DFT results

We ran ωB97M-V//ωB97X-D3(BJ) on the homogeneous gas reaction in which IrCl3 and BH3 swap ligands to yield IrHCl2 and BH2Cl (remark: not checked against measurements; strong spin-orbit coupling is left out) and found that its reaction enthalpy at 298 K is -128.6 kJ/mol, its Gibbs energy of reaction at 100 °C and 1 bar is -133.6 kJ/mol, its Gibbs energy of reaction at 200 °C and 1 bar is -135.1 kJ/mol, its Gibbs energy of reaction at 300 °C and 1 bar is -136.5 kJ/mol and its Gibbs energy of reaction at 400 °C and 1 bar is -138.0 kJ/mol.
When the gas-phase reaction Ga(OiPr) → Ga(OH) + propene is calculated with ωB97M-V//PBE0-D3(BJ) (remark: not checked against measurements), the reaction enthalpy at 298 K is 55.6 kJ/mol, the Gibbs energy of reaction at 298 K and 1 bar is 8 kJ/mol, the Gibbs energy of reaction at 500 K and 1 bar is -26 kJ/mol and the Gibbs energy of reaction at 700 K and 1 bar is -61 kJ/mol.
When the gas-phase reaction CHCCCH → CHCCC + H is calculated with rev-vdW-DF2//PBE0-D3(BJ), the reaction enthalpy at 298 K is 531.0 kJ/mol.
We ran PBE0-D3(BJ) on the gas-phase reaction InH2Me → InH + CH4 (remark: not checked against measurements) and found that its reaction enthalpy at 298 K is -21.0 kJ/mol and its reaction entropy at 298 K and 1 bar is 103 J/(mol K).
We ran CCSD(T)//PBE0-D3(BJ) on the gas-phase reaction Ru(EtCp)Me(CO)2 + NH3 → Ru(EtCp)(NH2)(CO)2 + CH4 (remark: not checked against measurements) and found that its reaction enthalpy at 298 K is 13.6 kJ/mol.
When the gas-phase reaction MoO2Br2 + HOSiH2OSiH2OH → MoO2(OSiH2OSiH2OH)Br + HBr (second reactant: a molecular model of a pair of neighbouring silanols; surface modeled: silica) is calculated with r2SCAN-D4//ωB97X-D3(BJ) (remark: not checked against measurements; the new group bends back onto the metal, which a surface may not allow), the reaction enthalpy at 298 K is -7.8 kJ/mol.
When the gas-phase reaction Ga(NEtMe)3 + H2S → Ga(NEtMe)2(SH) + HNEtMe is calculated with PBE0-D3(BJ) (remark: not checked against measurements), the reaction enthalpy at 298 K is -66.6 kJ/mol and the reaction entropy at 298 K and 1 bar is 36 J/(mol K).
We ran PBE0-D3(BJ)//ωB97X-D3(BJ) on the gas-phase abstraction reaction of H atoms with NbBr5 to give NbBr4 and HBr (remark: the same calculation in ωB97M-V missed its lab check on transition metals' reaction enthalpies) and found that its reaction enthalpy at 298 K is -147.5 kJ/mol.
We ran r2SCAN+rVV10//PBE0-D3(BJ) on the gas-phase reaction SiBr2(CH3)2 → SiBr(CH3)2 + Br (remark: not checked against measurements) and found that its reaction enthalpy at 298 K is 395.6 kJ/mol.
We ran PW6B95-D3(BJ)//ωB97X-D3(BJ) on the gas-phase reaction HfCpCl3 + cyclo[NHSiH2NHSiH2] → Hf(NHSiH2NHSiH2Cl)CpCl2 (second reactant: a molecular model of a silazane ring of two Si; surface modeled: silicon nitride) (remark: not checked against measurements; the new group bends back onto the metal, which a surface may not allow; a structure keeps a stray imaginary mode) and found that its reaction enthalpy at 298 K is -79.3 kJ/mol.
We ran PW6B95-D3(BJ)//ωB97X-D3(BJ) on the gas-phase reaction Al(CH3CH(CH3)O)(CH3)2 + Si(OH)3(Si(OH)3) → Al(Si(OH)3)(CH3)2 + Si(OH)3(OCH(CH3)2) (second reactant: a molecular model of an oxygen vacancy, which is an Si-Si bond; surface modeled: silica) (remark: not checked against measurements; the pair has a much lower bound form, so the molecule may stay on the site instead) and found that its reaction enthalpy at 298 K is 22.0 kJ/mol.
We ran PW6B95-D3(BJ)//ωB97X-D3(BJ) on the gas-phase reaction Al(CH3CH(CH3)O)(CH3)2 + cyclo[OSiH2OSiH2OSiH2] → Al(OSiH2OSiH2OSiH2CH3)(CH3CH(CH3)O)(CH3) (second reactant: a molecular model of a siloxane ring of three Si; surface modeled: silica) (remark: not checked against measurements; the new group bends back onto the metal, which a surface may not allow) and found that its reaction enthalpy at 298 K is -130.8 kJ/mol.